Q: What does r2SCAN meta-GGA give for Y₃ScAg₄ [P4/mmm]?
A: The density of states at the Fermi energy is 0.59 per eV per atom.